Calculated properties

Formula  Space group  Method  Remark  Energy of mixing from RbLaSn2O6 and KLaSn2O6 in the P4/mmm structure [meV/atom]
Sn<sub>4</sub>La<sub>2</sub>RbKO<sub>12</sub>  I4/mmm  SevenNet-0 (machine-learned potential)  doubtful: the cell and its end members may not have kept one structure  0.037